Computed values

When LaHgHfSb3 (P2_1/m, #11) is calculated with r2SCAN+D3(BJ), the formation enthalpy is -0.7 eV per atom.